First-principles data

C3I3P3 in R-3c, No. 167, at a pressure of 3 GPa by r2SCAN+rVV10 → computed lowest direct bandgap 1.346 eV